Calculated properties

crystal & space group & theory & minimum Mn–Ge interatomic distance [angstrom] \\
\hline
Mn$_4$Ge$_7$ & P$\bar{4}$c2 & r2SCAN & 2.44 \\